According to DFT-r2SCAN, Y2AuSe (R-3m) (temperature: 300) (remark: without scattering by electrons; metallic, and in good metals electrons carry most of the heat; the lattice part leaves out scattering by electrons, so may be too high) has a lattice thermal conductivity in its best direction at 300 K by the Boltzmann equation in r2SCAN of 4.21 W/(m K), a mean lattice thermal conductivity with one isotope of each element at 300 K by the Boltzmann equation in r2SCAN of 3.75 W/(m K), a lattice thermal conductivity along a at 300 K by the Boltzmann equation in r2SCAN of 3.49 W/(m K), a lattice thermal conductivity along b at 300 K by the Boltzmann equation in r2SCAN of 3.49 W/(m K) and a lattice thermal conductivity along c at 300 K by the Boltzmann equation in r2SCAN of 4.21 W/(m K).

According to DFT-r2SCAN, MnPt2 (I41/amd) has a volume of 14.9 Å³/atom.